Task: estimate the r2SCAN molecular dynamics result for one impact of a neutral 25 eV Ne atom on adsorbate-free monoclinic HfO$_2$($\bar{1}$11) (incident at 90° to the surface plane, undeflected path 0.80 Å from O and 1.59 Å from Hf, respectively 1.2 and 1.2 Å beneath the highest host atom, depth positive below that atom, target temperature 0 K) (remark: one trajectory, not a mean).
Answer: distance from the impinging particle to its closest neighbor after 0.8 fs of simulation time 3.34 Å, distance from the impinging particle to its closest neighbor after 5 fs of simulation time 2.90 Å, distance from the impinging particle to its closest neighbor after 9.2 fs of simulation time 2.42 Å, distance from the impinging particle to its closest neighbor after 13.5 fs of simulation time 1.84 Å, distance from the impinging particle to its closest neighbor after 18.3 fs of simulation time 1.43 Å and distance from the impinging particle to its closest neighbor after 19.4 fs of simulation time 1.43 Å

Task: estimate the r2SCAN molecular dynamics result for one impact of a neutral 15 eV Ar atom on a-Al$_2$O$_3$ with F (reconstructed) (perpendicular incidence, impact site 0.1 Å from the centre of the largest hollow among the top atoms, path missing Al (1.4 Å below the top) by 0.39 Å and O (0.9 Å below the top) by 1.55 Å, slab temperature 0 K, depth origin at the host's highest atom, increasing downward) (remark: one trajectory, not a mean; a learned potential made the glass).
Answer: distance from the impinging particle to its closest neighbor after 71.8 fs of simulation time 2.81 Å, distance from the impinging particle to its closest neighbor after 92.3 fs of simulation time 3.36 Å and distance from the impinging particle to its closest neighbor after 114.8 fs of simulation time 3.63 Å

Task: estimate the r2SCAN molecular dynamics result for one impact of a neutral 25 eV Ne atom on rearranged form of amorphous Si3N4 with NH2 and NH (incident along the normal, on a line that passes 1.12 Å from N 4.2 Å below the top and 0.41 Å from Si 5.2 Å below the top, slab at 0 K, depths below the host's highest atom, negative above it) (remark: one trajectory, not a mean; a learned potential made the glass).
Answer: distance from the impinging particle to its closest neighbor after 26.4 fs of simulation time 1.66 Å, distance from the impinging particle to its closest neighbor after 31.5 fs of simulation time 1.62 Å, distance from the impinging particle to its closest neighbor after 36.5 fs of simulation time 1.37 Å, distance from the impinging particle to its closest neighbor after 46.9 fs of simulation time 1.79 Å, distance from the impinging particle to its closest neighbor after 73.9 fs of simulation time 2.01 Å and distance from the impinging particle to its closest neighbor after 115.9 fs of simulation time 1.73 Å

Q: What does r2SCAN molecular dynamics give for one impact of a neutral 5 eV H atom on bare TiN(100) slab (at normal incidence onto a 0 K slab, trajectory passing 1.08 Å from N at the top and 1.12 Å from Ti 0.2 Å lower, depths measured from the host's highest atom, positive downward, negative above) (remark: one trajectory, not a mean; leaves out the loss to the electrons, which may be larger)?
A: The distance from the impinging particle to its closest neighbor after 13 fs of simulation time is 1.09 Å, the distance from the impinging particle to its closest neighbor after 15.2 fs of simulation time is 0.94 Å, the distance from the impinging particle to its closest neighbor after 19.7 fs of simulation time is 1.51 Å, the distance from the impinging particle to its closest neighbor after 22 fs of simulation time is 2.04 Å, the distance from the impinging particle to its closest neighbor after 24.3 fs of simulation time is 2.62 Å and the distance from the impinging particle to its closest neighbor after 28.9 fs of simulation time is 3.82 Å.